Calculated properties

PBEsol on rescaled r2SCAN geometries predicts that interstitial N in Os (space group P63/mmc) (under 1 bar of N2, if no compound forms) (remark: the same calculation in r2SCAN missed its lab check on heats of solution) has a log₁₀ solubility of N (N/host atomic ratio) at 100 °C of -46.4, a log₁₀ solubility of N (N/host atomic ratio) at 400 °C of -27.8 and a log₁₀ solubility of N (N/host atomic ratio) at 800 °C of -19.1.